Relaxed structures from a DFT study of Mn on Ti's site in TiO2 (P42/mnm)

They can include metastable forms and reference structures, such as a clean host or a free molecule. Learned potentials proposed many of the starting structures, and made any amorphous part.

A periodic cell (MnO96Ti47, charge -1, net moment 4 μB), relaxed in HSE06:
144
Lattice="0 9.1924 8.8595 9.1924 0 -8.8595 0 9.1924 -8.8595" pbc="T T T"
O 7.779 7.781 -14.765
Ti 6.931 6.928 -13.305
O 8.296 10.087 -13.284
Ti 6.854 11.42 -13.289
Ti 9.186 9.189 -11.858
O 7.788 7.786 -11.815
Ti 4.575 9.146 -11.811
O 6.004 10.598 -11.818
O 7.79 12.383 -11.813
Ti 9.187 13.752 -11.815
O 8.299 5.489 -10.333
Ti 6.866 6.844 -10.34
O 5.486 8.301 -10.336
O 3.715 10.094 -10.338
O 8.294 10.087 -10.339
Ti 6.96 11.472 -10.345
O 5.49 12.898 -10.345
O 8.295 14.673 -10.339
O 7.788 3.185 -8.858
O 6.005 6.008 -8.86
O 3.181 7.792 -8.861
O 7.79 7.789 -8.86
Ti 9.179 9.099 -8.859
Ti 4.643 9.245 -8.862
O 6.002 10.596 -8.86
O 7.788 12.381 -8.861
Ti 4.632 13.747 -8.867
O 8.301 0.892 -7.382
Ti 6.951 2.267 -7.395
O 5.485 3.702 -7.384
O 3.696 5.492 -7.389
O 8.3 5.488 -7.384
Ti 2.339 6.894 -7.396
Ti 6.843 6.884 -7.38
O 0.893 8.302 -7.384
O 5.487 8.3 -7.387
O 3.716 10.094 -7.38
O 8.295 10.088 -7.386
Ti 2.285 11.515 -7.407
Ti 6.973 11.456 -7.377
O 5.492 12.898 -7.374
O 8.295 14.672 -7.38
Ti 6.877 16.106 -7.406
Ti 0.073 9.195 -5.961
O 6.005 1.398 -5.908
O 3.188 3.19 -5.91
O 7.795 3.188 -5.915
Ti 4.645 4.568 -5.912
Ti 9.143 4.567 -5.912
O 1.4 6.002 -5.909
O 5.998 6 -5.917
O 3.19 7.793 -5.916
O 7.785 7.788 -5.906
Ti 4.548 9.187 -5.908
O 1.411 10.604 -5.911
O 6.006 10.597 -5.902
O 3.2 12.395 -5.884
O 7.791 12.381 -5.906
Ti 4.66 13.795 -5.906
Ti 9.158 13.796 -5.908
O 5.99 15.184 -5.887
Ti 2.353 2.343 -4.415
O 0.892 3.706 -4.428
O 5.492 3.7 -4.446
O 3.697 5.495 -4.44
O 8.298 5.487 -4.434
Ti 2.283 6.821 -4.432
Ti 6.94 6.924 -4.416
O 0.892 8.302 -4.435
O 5.486 8.301 -4.43
O 3.704 10.085 -4.433
O 8.3 10.086 -4.426
Ti 2.347 11.535 -4.447
Ti 6.835 11.465 -4.434
O 0.891 12.896 -4.428
O 5.493 12.892 -4.423
O 3.699 14.685 -4.415
O 8.299 14.68 -4.432
O 5.485 17.491 -4.427
O 3.202 3.201 -2.978
Ti 0.01 4.559 -2.956
O 1.405 6.004 -2.959
O 5.993 5.991 -2.975
O 3.19 7.79 -2.954
O 7.78 7.781 -2.956
Ti 4.622 9.165 -2.957
O 6 10.595 -2.953
O 3.189 12.382 -2.951
O 1.395 15.199 -2.953
Ti 4.625 4.637 -2.943
Ti 9.173 9.28 -2.904
O 1.404 10.593 -2.946
O 7.791 12.385 -2.946
Ti 4.548 13.841 -2.947
O 5.999 15.193 -2.944
O 3.186 16.99 -2.946
Ti 2.306 2.289 -1.457
O 0.9 3.718 -1.482
O 3.704 5.495 -1.49
Ti 2.34 6.927 -1.488
Ti 6.905 6.882 -1.454
O 0.895 8.295 -1.475
O 5.48 8.298 -1.483
O 3.701 10.084 -1.473
O 8.299 10.09 -1.477
Ti 2.266 11.431 -1.491
Ti 6.892 11.56 -1.471
O 0.889 12.895 -1.477
O 5.49 12.892 -1.471
O 3.698 14.68 -1.476
Ti 2.257 16.164 -1.469
O 0.888 17.497 -1.478
O 1.479 1.482 0
O 3.218 3.221 0
Ti 0.04 4.663 -0.002
O 1.406 6 0
O 5.975 5.976 0
O 7.712 7.715 -0.001
O 3.193 7.784 -0.002
Ti 4.615 9.237 -0.001
Mn 9.188 9.192 -0.001
O 1.405 10.598 -0.001
O 6.001 10.591 0.002
O 3.19 12.384 0
Ti 4.524 13.725 0.002
Ti 0.024 13.815 -0.003
O 1.395 15.197 -0.001
O 0.9 3.716 1.479
O 3.702 5.495 1.485
Ti 2.364 6.862 1.482
O 0.89 8.298 1.476
O 5.479 8.296 1.479
O 3.701 10.082 1.475
Ti 2.241 11.471 1.489
O 0.89 12.895 1.473
O 1.401 10.596 2.944
O 1.407 6.003 2.956
O 3.192 7.788 2.952
Ti 0.031 9.169 2.983
Ti 4.559 9.175 2.952
Ti 2.227 6.857 4.427
O 0.895 8.296 4.423
O 3.703 10.085 4.427
O 1.41 10.606 5.91
